Simulation summary

[PET-OMAD-S (machine-learned potential)] Pb7Se5Te2 (R3m): average volume per atom = 38.4 Å3/atom
[hybrid DFT (HSE06)] orthorhombic PbSnS2 (Amm2, no. 38), +0.5% biaxial strain in the (001) plane: electron band mass = 0.21 m_e